{"compound": "3C-silicon carbide", "space_group": "F-43m", "system": "point defect Ti_C, charge +2, Ti relaxed off the site, like an interstitial beside a vacancy, no free-carrier scattering, 1e20 defects/cm³", "method": "HSE06 (partly with r2SCAN force constants) + T-matrix and Boltzmann transport", "remark": "the same calculation in r2SCAN missed its lab check on dopants that give free carriers; from a small supercell, whose images affect the defect strongly", "average phonon-defect scattering rate at 2 THz due to the mass difference only [ns⁻¹]": 0.12, "average phonon-defect scattering rate at 3 THz due to the mass difference only [ns⁻¹]": 0.69, "average phonon-defect scattering rate at 4 THz due to the mass difference only [ns⁻¹]": 2.8, "average phonon-defect scattering rate at 6 THz due to the mass difference only [ns⁻¹]": 31, "average phonon-defect scattering rate at 8 THz due to the mass difference only [ns⁻¹]": 99, "average phonon-defect scattering rate at 12 THz due to the mass difference only [ns⁻¹]": 37}
{"compound": "wurtzite AlN with Zn on 16.7% of the cation sites and Si on 16.7% of the cation sites", "system": "(0001) film at 0% biaxial strain, one quasi-random Al32Zn8Si8N48 cell, single domain", "method": "r2SCAN", "remark": "not checked against measurements", "elastic stiffness C11 [GPa]": 384, "elastic stiffness C12 [GPa]": 134, "elastic stiffness C13 [GPa]": 104, "elastic stiffness C33 [GPa]": 387, "elastic stiffness C44 [GPa]": 111}